DFT results

InGaZnO4 in P2/m, Al on Ga's site next to Li on Zn's site, Ga and Zn ordered in rows, charge -1 by r²SCAN → Bader effective charge of an individual O atom at a distance of 1.2 Å from the defect center -1.41 e, Bader effective charge of an individual O atom at a distance of 1.5 Å from the defect center -1.44 e, Bader effective charge of an individual O atom at a distance of 2.6 Å from the defect center -1.32 e, avg. Bader charge (2 O sites, 2.7 Å from defect center) -1.44 e, Bader effective charge of an individual Ga atom at a distance of 2.7 Å from the defect center 1.92 e, avg. Bader charge (2 Zn sites, 2.8 Å from defect center) 1.33 e
amorphous SiO2 with 4.1 Si-CH3 per nm², full inhibitor layer of aniline (bound by aniline → C6H6N* + H*, opening a bond of the surface), 1.45 nm² cell, 2.8 molecules per nm² by r2SCAN+rVV10 (remark: one patch of a glass that a learned potential made; sensitive to the site; the slab may have a lower form; this layer may not form) → HOMO level of the slab relative to vacuum -5.12 eV, slab CBM position on the absolute (vacuum) energy scale -1.21 eV